DFT results

Q: What does optB88-vdW give for the (100) surface plane of BaCaZnP2 [Cmc2_1] (6.3 Å thin film)?
A: The electron affinity is 3.1 eV.

Q: What does r2SCAN+SOC give for the (100) surface plane of BaAl2S4 [P4/nbm] (7.7 Å thin film)?
A: The electron affinity is 2.6 eV.

Task: estimate the GGA-PBEsol result for the (11-20) surface plane of Ga3AlP2Sb2 [P3m1] (8.2 Å thin film).
Answer: electron affinity 3.9 eV

Task: estimate the GGA-PBEsol result for the (001) surface plane of alpha-TeVO4 (12.1 Å thin film).
Answer: electron affinity 4.5 eV

Task: estimate the GGA-PBEsol result for the (100) surface plane of BeHg3S4 [I-42m] (14.0 Å thin film).
Answer: electron affinity 5.7 eV

Task: estimate the LDA result for neutral Va_{H} in a sheet of VSe2H (supercell size: 48 atoms).
Answer: electron affinity 5.4 eV

Task: estimate the HSE03 result for the (100) surface plane of Cs2MgI4 [I4/mmm] (8.7 Å thin film).
Answer: electron affinity 2.3 eV

Q: What does HISS give for the (010) surface of Cs4RuO4 [C2/m] (9.9 Å film)?
A: The electron affinity is 2.1 eV.

Q: What does vdW-DF-C09 give for the (010) surface plane of Ca2LaTaO6 [C2/m] (11.7 Å thin film)?
A: The electron affinity is 2.2 eV.

Q: What does r²SCAN give for the (11-20) surface plane of RbCaCl3 [R3c] (15.1 Å thin film)?
A: The electron affinity is 1.8 eV.

Q: What does LDA give for a sheet of SiBiTe3 [R-3] (1-layer slab)?
A: The electron affinity is 4.0 eV.

Task: estimate the HISS result for the (110) surface plane of Sc2In2GaN5 [C2/m] (12.1 Å thin film).
Answer: electron affinity 3.0 eV

Q: What does GGA-PBEsol give for the (010) surface plane of CaAgSb [Pnma] (6.8 Å thin film)?
A: The electron affinity is 3.8 eV.

Q: What does r²SCAN give for the (100) surface of HgGeSe [Pmn21] (11.6 Å film)?
A: The electron affinity is 4.1 eV.

Q: What does HSE give for the (010) surface plane of In3SbS6 [P2_1/m] (7.7 Å thin film)?
A: The electron affinity is 4.0 eV.

Q: What does HSEsol give for the (11-20) surface plane of CsY2TlSe4 [P-6m2] (4.1 Å thin film)?
A: The electron affinity is 2.5 eV.